First-principles data

| Crystal | Symmetry | Method | Remark | Formation energy [eV per atom] |
|---|---|---|---|---|
| Zn4Cd4S5Se3 | P3m1, no. 156 | SCAN+rVV10 | doubtful: it includes the strain energy of another functional's geometry | -0.8 |
| Rh2Ir2YCa | Imm2, no. 44 | r2SCAN | - | -0.7 |
| HgCdMgTe3 | P-4m2, no. 115 | PBEsol | - | -0.4 |
| Al3CoPt2Ti3 | P-62m, no. 189 | mBEEF | - | -0.9 |
| AgCu2Ni9 | C2/m, no. 12 | MACE-MPA-0 (machine-learned potential) | - | 0.1 |
| Mo3SSe3Te2 | P3m1, no. 156 | rVV10 | - | -0.3 |
| In3Co3Ir3HfLu2 | Imm2, no. 44 | HSE06 | not the ground state | -0.6 |
| Zn4As2IBr | I-4, no. 82 | r2SCAN | - | -0.5 |
| PdLiRbF6 | P312, no. 149 | r2SCAN | - | -2.3 |
| Pt5PdAg2 | Amm2, no. 38 | PBEsol | - | 0.0 |
| AlIrTa | P-62m, no. 189 | MS1 | - | -0.7 |
| Mo2Ta3 | I4/mmm, no. 139 | r2SCAN | - | -0.2 |